DFT results

Q: What does LDA give for cubic IrLi2Mg in F-43m?
A: The bulk modulus B is 81 GPa.